Computed values

HSE06 run on interstitial C close to the interfaces between SiO₂ and both polar basal faces of 4H-SiC (model 3), 3.6 Å into the 4H-SiC from interface 2, the C face, (000-1), of 4H-SiC against SiO2, bonded to 1 C + 3 Si at charge +2, bonded to 1 C + 3 Si at charge -2 (remark: one site in one model) finished: net spin moment (charge state +1) = 1 μB, length of the C atom's shortest bond, to C (charge state +1) = 1.304 Å, intrinsic atomic orbital (IAO) charge of the C atom (charge state +1) = -0.69 e, largest Hirshfeld spin of one atom, on C (charge state +1) = 0.45 μB
RPBE//rev-vdW-DF2 run on CH₂OH* → HCHO* + H* on Rh(100) finished: activation barrier from the adsorbed reactant = 0.66 eV
r2SCAN + SOC run on La₅Cu₄As₄O₄Cl₂ (I4/mmm, no. 139), after r2SCAN structural relaxation finished: product ρλ of resistivity and mean free path (constant mean free path, along a) = 38.8 ×10⁻¹⁶ Ω m², product ρλ of resistivity and mean free path (constant mean free path, along c) = 1.94e+06 ×10⁻¹⁶ Ω m², product ρλ of resistivity and mean free path (constant mean free path, from the conductivity's mean over directions) = 58.2 ×10⁻¹⁶ Ω m²
r2SCAN+rVV10 run on single Cs atom on freestanding 1H-WS₂ monolayer with two adjacent S vacancies in the top S layer, adsorption geometry, approach from the underside finished: Bader charge of Cs = 0.90 e, Hirshfeld moment of Cs = 0.00 μB, net spin moment = 1 μB, shortest Cs-S distance = 3.38 Å
r2SCAN+rVV10 run on one chlorine atom on free-standing monolayer hexagonal BN with a four-atom pore made by removing one B and its three neighbours (remark: not checked against measurements; roughly relaxed, and needn't be a minimum or a saddle) finished: energy relative to the free atom (held at the neck of the widest channel) = 0.96 eV
HSE06 run on O vacancy with added N near the interface of HfO2/SiO2 on Si0.75Ge0.25(001) strained to Si, 0.1 Å from SiO₂/Si₀.₇₅Ge₀.₂₅ interface 1 on the upper (001) face of Si₀.₇₅Ge₀.₂₅, within the amorphous SiO₂ (remark: one site in one model; not checked against measurements) finished: binding energy (positive if bound) relative to a free N atom (charge 0 before and after) = 5.18 eV, binding energy (positive if bound) relative to a free N atom (charge -1 before and after) = 7.83 eV, binding energy (positive if bound) relative to a free N atom (Fermi level at the VBM of Si0.75Ge0.25) = 5.18 eV, binding energy (positive if bound) relative to a free N atom (Fermi level at mid-gap of Si0.75Ge0.25) = 5.46 eV, binding energy (positive if bound) relative to a free N atom (Fermi level at the CBM of Si0.75Ge0.25) = 5.92 eV
ωB97M-V/SMD//B3LYP-D4 run on In–As oxidation by H₂O₂(aq) in InAs modeled as the In(OH)₂(H₂O)-AsH₂ cluster, reactants plus 6 explicit H2O, etchant conc. 1 M, multistep oxidative route (remark: this method missed its lab check; probably too high, as this functional overestimates saddles with a long O-O bond; the metal has fewer neighbors than in many solids, so may react far more easily than its film; the metal may hold too few waters; ωB97M-V's barriers on metals are below measured ones) finished: gas-phase electronic part of the Gibbs energy barrier at 25 °C = 123.5 kJ/mol, continuum solvation part of the Gibbs energy barrier at 25 °C = -0.2 kJ/mol, zero-point part of the Gibbs energy barrier at 25 °C = -4.2 kJ/mol, thermal enthalpy part of the Gibbs energy barrier at 25 °C = -1.2 kJ/mol, entropic (-TΔS) part of the Gibbs energy barrier at 25 °C = 4.5 kJ/mol
r2SCAN ΔSCF on r2SCAN+rVV10 geometries run on a-SiO₂ capped with 2.1 trimethylsiloxy and 2.1 OH groups per nm², O atom (in O3; bonded to O, and to C of the surface) of reacted O3 (turned into CH3O3 (with CH3 from the slab, on Si)), 0.69 nm⁻² coverage (remark: not checked against measurements; one small patch, and a learned potential made the glass; the surface is metastable, as it has a lower form; other products may be lower) finished: core-level O 1s binding-energy shift (relative to O bonded to O in gaseous O3) = -2.97 eV, initial-state part of the O 1s shift (relative to O bonded to O in gaseous O3) = -1.51 eV, final-state (screening) part of the O 1s shift (relative to O bonded to O in gaseous O3) = -1.46 eV
rev-vdW-DF2 run on the reaction SiH3Cl* → SiH2Cl* + H* on Si-terminated tetragonal MoSi2(112) precovered with 6.5 Br per nm², 1.24 nm² cell (remark: the layer has a lower arrangement that the search missed; the barrier may be too high, as the path starts above the reactants' lowest state; the surface itself rearranges; the layer rearranges into a higher form than its reference, and a lower one may exist) finished: Si-H distance in the transition state (breaking bond) = 1.73 Å, magnitude of the transition state's imaginary frequency (rigid slab) = 70 cm-1, net Bader charge on the adsorbate in the transition state = -0.22 e, zero-point correction to the forward barrier = -0.04 eV
r2SCAN+rVV10 run on ZnEt2 adsorbed on bare Ag(111), coverage 0.87 per nm², intact finished: deformation energy of the surface = 0.01 eV, deformation energy of the adsorbate = 0.35 eV, interaction energy of the deformed adsorbate and surface = -1.35 eV, nonlocal dispersion term of the adsorption energy = -0.53 eV
ωB97M-V/SMD//B3LYP-D4 run on Si–O bond-breaking reaction between H2O and the organosilicate low-k model compound Si(CH₃)(OH)₂-OSiH₃ in the aqueous phase, associative pathway in pure water, 6 extra explicit H2O (remark: this method missed its lab check; in ωB97M-V/SMD it lies below a neighboring minimum, so is no barrier from that side) finished: Gibbs energy of the first transition state relative to the separated reactants (Si-O forms and 2 H transfers, 25 °C) = 93.5 kJ/mol
HSE06 on r2SCAN geometries run on heavily phosphorus-doped In₂O₃ (Ia-3) with 6.25% indium-site substitution (1.9×10²¹ cm⁻³), neutral impurity under periodic boundary conditions, site surrounded by 6 O, site-symmetry group 2, cell held at the undoped r2SCAN lattice, without spin-orbit coupling (remark: not checked against measurements; the host is distorted throughout the cell; its carriers just fill a band of the ordered array, and might be free in a random alloy) finished: theoretical gap between the doped cell's filled and empty bands (at the sampled k-points) = 0.033 eV